Computed values

Within hybrid DFT (HSE06), a neutral phosphorus vacancy (V_P) (site 1 of 2) in rhombohedral In₅N₃P₂ in R3m, rhombohedral (30-atom supercell, referenced to the pure elements) (remark: doubtful: it includes the strain energy of another functional's geometry) is found to have a formation enthalpy of 0.8 eV.
Within rVV10, monoclinic V₂NbS₆ in Cm, monoclinic is found to have a V/N of 19 Å^3/atom.
A neutral chlorine vacancy (V_Cl) in a sheet of zirconium(I) chloride (ZrCl) (36-atom supercell) was studied in DFT (r2SCAN), where its thickness between the outermost atoms equals 6.135 Å, its average nearest-neighbor outward relaxation at the defect site equals 0.013 Å and its maximum host-atom displacement Δr_max equals 0.050 Å.
I substituting for Te in Y3SnTe2 in Immm (10% I) was studied in DFT (PBEsol), where its DOS within ~0.4 eV of EF equals 0.378 states/eV per atom.
Within hybrid DFT (HSE06), a (11-20) slab of trigonal caesium hexafluoroplatinate(IV) (Cs₂PtF₆) in P-3m1, trigonal (film 6.2 angstroms in thickness) is found to have a calculated minimum direct band gap of 4.907 eV.
monoclinic RbO₈ in C2/m, monoclinic was studied in hybrid DFT (HSE06), where its DOS within ~0.2 eV of EF equals 0.170 states/eV per atom.
Within DFT (r2SCAN), orthorhombic Mo₄C₃Si in Pmm2, orthorhombic is found to have an a of 2.976 Å, a b of 5.947 Å and a c-axis lattice parameter of 5.213 Å.
Within DFT (r2SCAN), a (100)-oriented tetragonal Pt₂Ir₂La₂P₃ surface in I-4m2, tetragonal (film 8.2 angstroms in thickness) is found to have a nearest-neighbor distance averaged over all atoms of 2.502 Å, a film thickness measured between the outermost atomic centers of 6.739 Å and a minimum atomic pair distance r_min of 2.338 Å.
Within DFT-LDA, GeC in P42/mnm is found to have a V/N of 12 Å^3/atom.
a (110)-oriented tetragonal Au₃Y₂Ca surface in P4/mmm, tetragonal (film 10.1 angstroms in thickness) was studied in DFT (PBEsol), where its DOS within ~0.2 eV of EF equals 0.683 states/eV per atom.
Within hybrid DFT (HSE06), a (100)-oriented tetragonal In₂AgAu₆ surface in P4₂/mnm, tetragonal (film 4.4 angstroms in thickness) (remark: doubtful: it includes the strain energy of another functional's geometry) is found to have an E_surf of 0.9 J/m^2.
Cd substituting for Al in MgZrRhAl in F-43m (1 in 8) was studied in r²SCAN+SOC, where its substitution energy E_sub equals 1.3 eV.
Within MGGAC, a (100)-oriented tetragonal SnMg₂SiAs₄ surface in I-4, tetragonal (film 15.0 angstroms in thickness) is found to have an E_vac − E_CBM of 3.6 eV.
A germanium atom occupying an antimony lattice site (Ge_Sb) (site 4 of 6) in trigonal GaIn₂Sb₃ in P3m1, trigonal (1 out of 18) was studied in WC, where its calculated E_gap (HOMO-LUMO) equals 0.000 eV.
Within DFT (PBEsol), tetragonal MnSrSi in P4/nmm, tetragonal (remark: without LO-TO splitting) is found to have a highest optical phonon frequency at Γ of 376 cm^-1.
Within DFT (PBEsol), a (11-20)-oriented MAX-phase niobium gallium carbide surface (film 4.7 angstroms in thickness) is found to have a DOS within ~0.2 eV of EF of 0.488 states/eV per atom.